Computed values

Within r²SCAN, the (10-10) surface of SrRu2O6 (P-31m) (ending in 2 O over Ru) is found to have a filled surface states above valence top of 0.68 eV and a tensile surface stress averaged over directions of -0.2 N/m. the IrY₆O₁₂(10-11) surface (R-3, no. 148) (outermost layer O, subsurface O and Y) was studied in r²SCAN, where its filled surface states above valence top equals 0.41 eV and its tensile surface stress averaged over directions equals -1.1 N/m. the AlGa₇O₁₂(001) surface (P-1, no. 2) (outermost layer O, subsurface 2 Ga, O and O) was studied in r²SCAN, where its filled surface states above valence top equals 0.55 eV and its tensile surface stress averaged over directions equals 0.5 N/m. the Zr₃Sr₅F₂₂(011) surface (P2₁2₁2, no. 18) (outermost layer 2 F, subsurface F and F) was studied in r²SCAN, where its filled surface states above valence top equals 1.10 eV, its empty surface states below conduction bottom equals 0.11 eV and its tensile surface stress averaged over directions equals 0.8 N/m. the Mo₂MnF₁₂(011) surface (P-1, no. 2) (outermost layer F, subsurface F and F) was studied in r2SCAN+U+rVV10, where its filled surface states above valence top equals 0.57 eV and its tensile surface stress averaged over directions equals 0.2 N/m. Within r2SCAN+rVV10, a (010) slab of RbCaBr₃ (rubidium calcium tribromide) (Pnma, no. 62) (outermost layer a half-occupied layer of RbBr, subsurface Br) is found to have a filled surface states above valence top of 0.63 eV, an empty surface states below conduction bottom of 0.17 eV and a tensile surface stress averaged over directions of 0.1 N/m. the hexagonal perovskite Ru₂MgBa₃O₉(10-10) surface (outermost layer a half-occupied layer of Ba₂Mg₂, subsurface O) was studied in r²SCAN, where its filled surface states above valence top equals 0.35 eV and its tensile surface stress averaged over directions equals 0.0 N/m. A (021) slab of novgorodovaite (Ca₂(C₂O₄)Cl₂·2H₂O) (outermost layer O₂Cl, subsurface C) was studied in r²SCAN, where its filled surface states above valence top equals 0.38 eV and its tensile surface stress averaged over directions equals 0.4 N/m. the δ-YPS(010) surface (Pnma, no. 62) (outermost layer Y, subsurface 2 O) was studied in r²SCAN, where its filled surface states above valence top equals 0.19 eV, its empty surface states below conduction bottom equals 2.41 eV and its tensile surface stress averaged over directions equals -0.8 N/m. the orthorhombic indium orthovanadate(010) surface (outermost layer a half-occupied layer of In, subsurface 2 O) was studied in r²SCAN, where its filled surface states above valence top equals 0.50 eV and its tensile surface stress averaged over directions equals -2.1 N/m. Within r²SCAN, the (11-20) surface of Na2Nb2(P2O7)3 (P63/m) (ending in 4 O over 2 O (out of P2O2), half a plane of O, 2 P (out of P2O2) and P4O) is found to have a filled surface states above valence top of 2.18 eV and a tensile surface stress averaged over directions of 0.1 N/m. Within r²SCAN, the Al₂CS(001) surface (I-42d, no. 122) (outermost layer a half-occupied layer of Al, subsurface CS) is found to have a filled surface states above valence top of 1.10 eV, an empty surface states below conduction bottom of 0.68 eV and a tensile surface stress averaged over directions of -0.5 N/m. Within r2SCAN+U, the (01-1) surface of BaMoF6 (P-1) (ending in F over F, F and BaMo) is found to have a filled surface states above valence top of 0.17 eV and a tensile surface stress averaged over directions of 0.5 N/m. Within r²SCAN, the (100) surface of BaSO4 (Pnma) (ending in BaO over 3 O) is found to have a filled surface states above valence top of 0.41 eV and a tensile surface stress averaged over directions of 0.2 N/m. Within r2SCAN+U, the Ti₂In₃FeO₁₀(101) surface (P2₁, no. 4) (outermost layer O, subsurface 2 O) is found to have a filled surface states above valence top of 0.33 eV and a tensile surface stress averaged over directions of 1.0 N/m. The (102) surface of Ba4Zr3O10 (I4/mmm) (ending in ZrO2 over BaO, BaO, ZrO2 and BaO) was studied in r²SCAN, where its filled surface states above valence top equals 1.46 eV, its empty surface states below conduction bottom equals 1.09 eV and its tensile surface stress averaged over directions equals 0.3 N/m.